Compound, Symmetry, Case, Method, Remark, Result
amorphous oxide of Ga and Zn in the atomic ratio 1:5, -, "Zn atom (bonded to 4 O at 1.93 to 2.15 Å), defect-free, quenched sample 5", LAK on r²SCAN geometries, such values missed their lab check; a learned potential made the glass, electric quadrupole interaction constant C_Q(⁶⁷Zn) 25.2 MHz
W2C, P-31m, "Sb migration by the vacancy mechanism, on W's site, paired with a vacancy of W", RPBE on r²SCAN geometries, the same calculation in r2SCAN missed its lab check, Ea for diffusion at constant cv 1.91 eV
rhombohedral Bi₂Se₃, R3̄m, Re_Bi, DD-RSH-CAM, this charge state isn't settled, "Re–Se nearest-neighbour bond length for charge +1 2.55 Å; Re displacement from the ideal lattice site, charge state +1 0.28 Å"
InAs(110) clean surface, -, "reaction Be (adatom) + In (top layer) → Be (top layer) + In (adatom) (incorporation of an adatom), 1.57 nm² cell", RPBE//r²SCAN+rVV10, not checked against measurements, ΔE_inc (negative if favourable) -1.97 eV
"Si₂Cl₆ on δ-Ni₂Si(100) in the b < a < c setting, Ni-terminated, precovered with Cl (3.8 nm⁻²)", -, 1.05 nm² cell, RPBE//rev-vdW-DF2, "the same calculation in rev-vdW-DF2 missed its lab check on clean surfaces; the layer rearranges into a higher form than its reference, and a lower one may exist", "surface binding energy of the adsorbate, Eb (negative if bound) 0.46 eV; change in adsorbate binding energy from the clean surface (positive = weakened, negative = strengthened) 0.19 eV"
Ga-on-Al substitutional defect near the amorphous Al₂O₃/amorphous InGa₃Zn₂O₈ heterointerface, -, "5.1 Å into the amorphous Al2O3 from interface 1, at a site bonded to 6 O", HSE06, one site in one model; this method missed its lab check, "Fermi-contact term A_iso for O-17, atom of highest spin density, q = +1 -46.0 MHz"
interstitial H near the interface of HfO2 on Ga-terminated GaAs(001), -, "4.4 Å into the amorphous HfO2 from interface 2, the lower cation-terminated (001) face of GaAs against HfO2, bonded to 1 O at charge +1, bonded to 2 Hf at charge -1", r2SCAN, one site in one model; one charge is only metastable; includes a wider rearrangement of the stack; the same calculation in HSE06 missed its lab check, +1/-1 trap level above the GaAs valence band edge 1.39 eV
α-cristobalite SiO2(101) with 4.9 single silanols per nm², -, "reaction O-W(NtBu)2(NMe2)* + H2S → O-W(NtBu)2(SH)* + HNMe2 (co-reactant's ligand exchange; following O-H* + W(NtBu)2(NMe2)2 → O-W(NtBu)2(NMe2)* + HNMe2; the grafted W is bonded to one O of the surface), 1.63 nm² cell", HSE06-D3(BJ)//r²SCAN+rVV10, not checked against measurements, E_ads before reaction (negative = bound) -0.55 eV; E(separated products) − E(separated reactants) -0.10 eV; reaction energy from isolated reactants to adsorbed products (before desorption) -0.82 eV; desorption energy of the gaseous byproduct 0.72 eV
Zn/Hf co-substituted wurtzite GaN with cation-site fractions of 8.33% Zn and 8.33% Hf, -, "(0001) film at +2% biaxial strain, one quasi-random Ga40Zn4Hf4N48 cell", r2SCAN, not checked against measurements, piezoelectric coupling coefficient kt^2 5.6 %
gas-phase reaction HfCl₄ + HBr → HfBrCl₃ + HCl, -, -, ωB97X-D3(BJ), -, length of the new hafnium–bromine bond in the first reaction product 2.46 Å; Mayer's bond order for the new hafnium-bromine bond in the first-listed product 1.16; partial atomic charge (Hirshfeld) on Hf in product 1 0.62 e; H–Cl internuclear separation for the new bond in the second-listed product 1.28 Å; Mayer bond order of the new H-Cl bond in the second product 0.99
4H-SiC, P63mc, "Mg on Si's site next to Ti on Si's site, on the quasi-cubic site of Si and the quasi-cubic site of Si, net spin 2 μB at charge 0 and 1 μB at charge -1", DD-r²SCAN, the spin is unsure, "generalized coordinate change ΔQ, charge states 0/-1 0.75 amu^½ Å; maximum displacement of any atom between the q = 0 and q = -1 geometries 0.07 Å"
parallel bilayer of MoSi₂N₄ sliding from AbBcBbA BcCaCcB to AbBcBbA CaAbAaC stacking, -, "at -4% biaxial strain, sites lettered from the bottom, anions in capitals", optB86b-vdW, not checked against measurements, in-plane lattice constant held at that of the equally strained single layer 2.787 Å; change in the potential step ΔV = V(vacuum above) − V(vacuum below) -170.2 mV; half the magnitude of the change in 2D out-of-plane polarization on switching 0.753 pC/m; ideal interlayer shear strength 386 MPa; monolayer 2D elastic constant C11 674.5 N/m; monolayer 2D elastic constant C12 230.6 N/m